DFT results

Task: estimate the DFT (PBEsol) result for a manganese atom occupying a silicon lattice site (MnSi) (site 2 of 3) in orthorhombic BaSi₂ (1 out of 16) (remark: doubtful: the moment doesn't fit the electron count, so bands are partly filled on this k-mesh).
Answer: total magnetization of the cell 4.443 μ_B and largest atomic spin magnetic moment 3.402 μ_B